First-principles data

crystal & symmetry & case & method & remark & result \\
\hline
LaGa2 & Cmmm & Y substituting for La, under -2.4% of biaxial strain in the (11-20) plane, 12.5% Y & optB88-vdW & - & DOS near E$_{F}$ (about ±0.4 eV) 0.539 states/eV per atom \\
trigonal LaPt$_{4}$Ni & P-31m, trigonal & neutral lanthanum vacancy (V$_{La}$) (next to 6 Ni and 12 Pt), 36-atom cell & PBEsol & - & DOS near E$_{F}$ (about ±0.4 eV) 0.827 states/eV per atom \\
trigonal Pt$_{5}$Se$_{6}$Te$_{4}$ & P3m1, trigonal & phosphorus-on-selenium substitution (P$_{Se}$) (site 4 of 6), 1 in 18 & r2SCAN+D3(BJ) & - & DOS near E$_{F}$ (about ±0.4 eV) 0.266 states/eV per atom \\
tetragonal Hf$_{3}$TaMn$_{2}$Au$_{18}$ & I4mm, tetragonal & - & PBEsol & - & DOS near E$_{F}$ (about ±0.4 eV) 0.899 states/eV per atom; spin polarization near the Fermi level -15.98 %; maximum local spin moment 4.247 Bohr magnetons; energy of mixing ΔE$_{mix}$ (reference states: Hf$_{2}$MnAu$_{9}$ and Ta$_{2}$MnAu$_{9}$, both in space group P4/mmm) -1.257 meV atom⁻¹ \\
orthorhombic Co$_{6}$Al$_{5}$Ge & Cmmm, orthorhombic & - & HSE06 & - & DOS near E$_{F}$ (about ±0.4 eV) 0.293 states/eV per atom; spin polarization near the Fermi level 8.57 %; maximum local spin moment 0.846 Bohr magnetons \\
Sr3Pt7Au2 & C2/m & neutral Pt-on-Au antisite, 36-atom cell & r2SCAN+SOC & - & DOS near E$_{F}$ (about ±0.4 eV) 0.515 states/eV per atom \\
CaLa2CrO6 & R-3 & V substituting for Cr, 1 in 4 & PBEsol & - & DOS near E$_{F}$ (about ±0.4 eV) 0.327 states/eV per atom; spin polarization near the Fermi level 88.97 %; total magnetization of the cell 7 Bohr magnetons; maximum local spin moment 1.904 Bohr magnetons \\
Ta2Nb2W7Mo & P3m1 & neutral Nb vacancy (14-fold site), 36-atom cell & r2SCAN+SOC & - & DOS near E$_{F}$ (about ±0.4 eV) 0.529 states/eV per atom \\
cubic NbCo$_{4}$Cu & F-43m, cubic & neutral cobalt-on-copper antisite (Co$_{Cu}$), 24-atom cell & HSE06 & - & DOS near E$_{F}$ (about ±0.4 eV) 0.380 states/eV per atom; spin polarization near the Fermi level -18.48 %; total magnetization of the cell 25.92 Bohr magnetons; maximum local spin moment 2.017 Bohr magnetons \\
rhombohedral RuNi$_{3}$Si$_{4}$ & R3, rhombohedral & - & HSE12s & - & DOS near E$_{F}$ (about ±0.4 eV) 0.220 states/eV per atom \\
cubic MnAl$_{12}$ & Im-3, cubic & zinc-on-aluminum substitution (Zn$_{Al}$), 1 in 24 & PBEsol & - & DOS near E$_{F}$ (about ±0.4 eV) 0.319 states/eV per atom \\
tetragonal TiNbRu$_{6}$ & P4/mmm, tetragonal & - & rev-vdW-DF2 & - & DOS near E$_{F}$ (about ±0.4 eV) 1.174 states/eV per atom \\
cubic LiNi$_{2}$Si & Fm-3m, cubic & - & PBEsol & - & DOS near E$_{F}$ (about ±0.4 eV) 0.545 states/eV per atom \\
rhombohedral Zr$_{2}$Al$_{2}$Si$_{2}$C$_{5}$ & R-3m, rhombohedral & - & PBEsol & - & DOS near E$_{F}$ (about ±0.4 eV) 0.142 states/eV per atom \\
trigonal PdPt$_{2}$NiGe$_{2}$ & P3m1, trigonal & - & TM & - & DOS near E$_{F}$ (about ±0.4 eV) 0.359 states/eV per atom \\
tetragonal yttrium platinum borocarbide & I4/mmm, tetragonal & nitrogen-on-carbon substitution (N$_{C}$), 20% N & PBEsol & - & DOS near E$_{F}$ (about ±0.4 eV) 0.305 states/eV per atom \\
phi-Mn$_{3}$Al$_{10}$ & - & nickel-on-aluminum substitution (Ni$_{Al}$) (12-fold site), 1 in 20 & PBEsol & - & DOS near E$_{F}$ (about ±0.4 eV) 0.524 states/eV per atom; spin polarization near the Fermi level 10.77 %; total magnetization of the cell 2.944 Bohr magnetons; maximum local spin moment 0.536 Bohr magnetons \\
TaV$_{2}$ Laves phase & Fd-3m, cubic & - & BEEF-vdW & - & DOS near E$_{F}$ (about ±0.4 eV) 1.395 states/eV per atom \\
α-bismuth & - & potassium at a substitutional site (K$_{Bi}$), 1 in 32 & r2SCAN+SOC & - & DOS near E$_{F}$ (about ±0.4 eV) 0.292 states/eV per atom \\
rhombohedral Mg$_{4}$Ag$_{3}$ & R-3, rhombohedral & - & TM & doubtful & DOS near E$_{F}$ (about ±0.4 eV) 0.320 states/eV per atom \\
CaRh2GaSi & P4/nmm & - & r²SCAN & - & DOS near E$_{F}$ (about ±0.4 eV) 0.358 states/eV per atom \\
hexagonal Ca$_{5}$Bi$_{3}$O$_{12}$ & P-62m, hexagonal & neutral calcium vacancy (V$_{Ca}$) (9-fold site), 40-atom cell & WC & - & DOS near E$_{F}$ (about ±0.4 eV) 0.045 states/eV per atom \\
tetragonal Ca$_{3}$Ir$_{4}$Si$_{4}$ & I-42m, tetragonal & copper-on-iridium substitution (Cu$_{Ir}$), 1 in 12 & PBEsol & - & DOS near E$_{F}$ (about ±0.4 eV) 0.334 states/eV per atom \\
triclinic Ta$_{2}$TiPt$_{2}$Se$_{10}$ & P1, triclinic & neutral selenium vacancy (V$_{Se}$) (site 3 of 10), 30-atom cell & rVV10 & - & DOS near E$_{F}$ (about ±0.4 eV) 0.429 states/eV per atom \\